First-principles data

Crystal & Space group & Case & Theory & Remark & Result & lab value \\
\hline
triclinic Rh4BiP3S4 & P1, #1 & 42% unlike-species pairs, P1 ordering & PET-OMAD-S+D3(BJ) (machine-learned potential) & - & formation energy -0.8 eV per atom & - \\
trigonal Ta3Nb2CN4 & P3m1, #156 & - & r²SCAN+SOC & - & volume 11 Å³ per atom & - \\
trigonal Sc2CuInO5 & P3m1, #156 & - & r²SCAN+rVV10 & - & formation energy -2.5 eV per atom & - \\
tetragonal Ni5InP & P4/mmm, #123 & - & r²SCAN+rVV10 & - & volume 12 Å³ per atom & - \\
MgHg5Te6 & P3m1 & +1% uniaxial strain along [11-20] & DFT-HSE06 & - & calculated smallest direct gap 0.218 eV & - \\
tetragonal BaSr2MgAs2O & I4mm, #107 & lattice parameters set to BaSr2MgSb2O values & DFT-HSE06 & - & calculated band gap 0.8 eV & - \\
Pt3Cu3Ga2 & Pmmm & on the lattice of Ag3Cu3Ga2 & DFT-r2SCAN & - & bulk modulus 131 GPa & - \\
tetragonal Cs4TaV3N8 & P-4m2, #115 & lattice parameters set to Cs4TaNb3N8 values & DFT-r2SCAN & doubtful & hole mass (harmonic mean over directions) 0.341 m_e & - \\
rhombohedral Cd2Cu5S7 & R3m, #160 & - & DFT-r2SCAN & - & density 4.713 g/cm³; mean distance to the nearest neighbour 2.289 Å; lattice constant a 3.740 Å; lattice constant c 66.91 Å; mean distance from the Cu site to its 4 nearest neighbours 2.269 Å & - \\
monoclinic Pb5Ge4Si7 & Pm, #6 & - & DFT-PBEsol & - & density of states within about 0.4 eV of the Fermi level 0.233 states/eV per atom & - \\
V5W4 & P-3m1 & - & PET-OMat-S (machine-learned potential) & - & elastic constant C44 63.05 GPa; Poisson's ratio (Hill average) 0.391; longitudinal speed of sound in a polycrystal 4.868 km/s; transverse speed of sound in a polycrystal 2.062 km/s; elastic Debye temperature 284.2 K & - \\
triclinic CdCuGe2P3As & P1, #1 & - & MACE-MPA-0 (machine-learned potential) & - & volume 22 Å³ per atom & - \\
tetragonal VCo3 & I4/mmm, #139 & - & PET-OMat-S (machine-learned potential) & - & elastic constant C44 159.4 GPa; Poisson's ratio (Hill average) 0.258; longitudinal speed of sound in a polycrystal 6.405 km/s; transverse speed of sound in a polycrystal 3.660 km/s; elastic Debye temperature 543.1 K & - \\
W2RuCo5 & Amm2 & +3% uniaxial strain along [010] & r²SCAN+rVV10 & - & density of states within about 0.2 eV of the Fermi level 0.872 states/eV per atom & - \\
rhombohedral As & - & uniaxial ε_[1-100] = +2%, ε⊥ = 0 & DFT (LDA) & - & calculated band gap 0.0 eV & unstrained As (amorphous): band gap = 1.18 eV (300 K) \\
tetragonal CaAuBi & P4/nmm, #129 & - & HSE03 & - & calculated band gap 0.0 eV & - \\